Simulation summary

Crystal	Symmetry	Case	Theory	Maximum atomic displacement in the host lattice [Å]
zinc blende gallium bismide	-	neutral O_{i} center, 32-atom cell	PBEsol	0.668
SnGe3Si8	P1	neutral O interstitial, 24-atom cell	r2SCAN	0.377
magnesium metavanadate	C2/m, monoclinic	neutral Va_{O} center (3-fold site), 27-atom cell	PBE	0.276
Cs3F2H	Immm, orthorhombic	neutral O_{i} center, 30-atom cell	PBEsol	0.940
Ruddlesden–Popper Li2Nb2O7Sr	Cmcm, orthorhombic	neutral H_{i} center, 24-atom cell	PBE	0.435
HfSiC2	R3m	neutral Si interstitial, 28-atom cell	PBEsol	0.230
ordered Zr0.75Ti0.25O2	I-42m, tetragonal	neutral Ti_{i} center, 24-atom cell	PBEsol	0.241
ordered Ba0.75Sr0.25S	Pm-3m, cubic	neutral Sr_{i} center, 32-atom cell	PBE	0.871